Simulation summary

| Formula | Symmetry | System | Method | Result |
|---|---|---|---|---|
| Mo2W2S5Te3 | P3m1, No. 156 | neutral missing Te atom (site 1 of 3), 48-atom cell, chemical potentials of the pure elements | r²SCAN+rVV10 | formation energy 1.89 eV |
| Al2GaRu3 | Cmmm, No. 65 | neutral missing Ru atom (next to 6 Al and 2 Ga), 24-atom cell, chemical potentials of the pure elements | PET-OMat-S (machine-learned potential) | formation energy 1.13 eV |
| Al8CoHf2 | Cmmm, No. 65 | In-for-Al substitution (site 1 of 3), 1 in every 24 substituted | r2SCAN meta-GGA | density of states within about 0.4 eV of the Fermi level 0.343 states/eV per atom |
| BiInTi6 | Amm2, No. 38 | - | r2SCAN meta-GGA | lattice constant a 4.789 Å; lattice constant b 6.013 Å; lattice constant c 10.14 Å |